DFT results

Crystal  System  Functional  Remark  Transition level above valence band of 4H-SiC (+1/0) [eV]
a C dangling bond (backed by three Si) near the interface of SiO2 on 4H-SiC(11-20)  0.9 Å into the 4H-SiC from interface 1  TASK  one site in one model; one charge is only metastable; the same calculation in HSE06 failed its lab check  -0.39